Within r²SCAN, In₃MgCo (Pm3̄m, cubic) (remark: doubtful: the cell and its end members may not have kept one structure) is found to have an energy of mixing from CoIn4 and CoMg4 in the Pm-3m structure of -28.74 meV/atom.